Calculations on F substituting for O (F_O) (site 2 of 3) in TaCsP2O8 in C2/m, No. 12 (1 in 24) with DFT (r2SCAN) yield a substitution energy of 0.92 eV.
With DFT (r2SCAN), we obtain for Sb at the Hg position (Sb<sub>Hg</sub>) (site 3 of 3) in BeHg<sub>3</sub>S<sub>4</sub> in P1 (1 of 12 replaced) a substitution energy of 1.36 eV.
Calculations on Sb at the Zn position (Sb<sub>Zn</sub>) in Ba<sub>2</sub>ZnO<sub>2</sub>Cl<sub>2</sub> in C2/m (1 of 6 replaced) with DFT (r2SCAN) yield a substitution energy of 2.52 eV.
Calculations on Pb at the Sr position (Pb<sub>Sr</sub>) (10-fold site) in SrRuO<sub>3</sub> in C222<sub>1</sub> (1 of 8 replaced) with hybrid DFT (HSE06) (remark: doubtful: the cells may differ in a second way, such as a distortion that only some of them made, so their differences needn't come from the stated change) yield a substitution energy of 4.43 eV.
With r2SCAN+SOC, we obtain for Ga substituting for Ge in Ca2PtGe3 in P6/mmm (1 in 12) (remark: doubtful: it includes the strain energy of another functional's geometry) a substitution energy of 0.09 eV.
Calculations on Al substituting for Ga (site 4 of 4) in Sc2TiGa9 in P4/mmm (1 in 18) with DFT (r2SCAN) yield a substitution energy of -0.05 eV.
With WC, we obtain for Hf substituting for Sc in ScRhGe in Pnma (1 in 8) (remark: doubtful: it includes the strain energy of another functional's geometry) a substitution energy of 0.38 eV.
With DFT (PBEsol), we obtain for Se at the Te position (Se<sub>Te</sub>) (3-fold site) in Cr<sub>4</sub>VTe<sub>8</sub> in P-3m1 (1 of 16 replaced) a substitution energy of -0.43 eV.
With r2SCAN+rVV10, we obtain for Zn at the Mg position (Zn<sub>Mg</sub>) in MgTiFe<sub>4</sub> in F-43m (1 of 4 replaced) (remark: doubtful: it includes the strain energy of another functional's geometry) a substitution energy of -0.14 eV.
With DFT (LDA), we obtain for Mg at the Al position (Mg<sub>Al</sub>) in CdAl<sub>2</sub>Te<sub>4</sub> in P-42m (1 of 8 replaced) (remark: doubtful: it includes the strain energy of another functional's geometry) a substitution energy of 0.13 eV.
Calculations on Ge at the Al position (Ge<sub>Al</sub>) in Sc<sub>2</sub>Cu<sub>4</sub>Ga<sub>3</sub>Al in P-4m2 (1 of 4 replaced) with MACE-MPA-0 (machine-learned potential) yield a substitution energy of 0.25 eV.
With DFT (r2SCAN), we obtain for Lu at the Ti position (Lu<sub>Ti</sub>) in cubic TiS<sub>2</sub> (1 of 16 replaced) a substitution energy of -0.41 eV.
Calculations on Zn at the In position (Zn<sub>In</sub>) in Hf<sub>10</sub>In<sub>3</sub>Sb<sub>3</sub> in P-62m (1 of 6 replaced) with r2SCAN+SOC (remark: doubtful: it includes the strain energy of another functional's geometry) yield a substitution energy of 0.02 eV.
With MACE-MPA-0 (machine-learned potential), we obtain for Ta at the In position (Ta<sub>In</sub>) in zinc-blende InSb (1 of 16 replaced) a substitution energy of 2.35 eV.
Calculations on Cd at the Bi position (Cd<sub>Bi</sub>) (3-fold site) in pilsenite (Bi<sub>4</sub>Te<sub>3</sub>) (1 of 16 replaced) with MACE-MPA-0 (machine-learned potential) yield a substitution energy of 0.61 eV.
Calculations on Se at the Te position (Se<sub>Te</sub>) in Sr<sub>2</sub>TeI<sub>2</sub> in P-3m1 (1 of 7 replaced) with HSE06+D3(BJ) (remark: doubtful: it includes the strain energy of another functional's geometry) yield a substitution energy of -0.62 eV.